First-principles data

Compound & System & Method & Remark & Absolute difference in E_vac between the top and bottom surfaces [eV] \\
\hline
free-standing (100) slab of tetragonal (P42/nmc) HfO2 with 3 cation layers & indexed on a 3.6 × 3.6 × 5.2 Å cell, bare & PBEsol on r2SCAN+rVV10 geometries & not checked against measurements; the film left that phase as it relaxed, and what it became depends on the search & 0.47 \\
a free-standing (100) film of 6 cation layers cut from cubic (Fm-3m) ZrO2 & with 2 H2O taken up on each face per 26 Å² cell & HSE06 on r2SCAN+rVV10 geometries & not checked against measurements; the film left that phase as it relaxed, and what it became depends on the search; sensitive to the arrangement of H & 0.04 \\
a free-standing (101) film of 6 cation layers cut from rutile (P42/mnm) GeO2 & 2×1 cell, with 5 HF taken up on each face per 46 Å² cell & LDA on r2SCAN+rVV10 geometries & not checked against measurements; some molecules are loosely bound and turn easily; sensitive to the arrangement of H & 0.51 \\